DFT (r2SCAN) predicts that Al2LaO6Y [R32, rhombohedral] has a computed bandgap energy of 5.06 eV.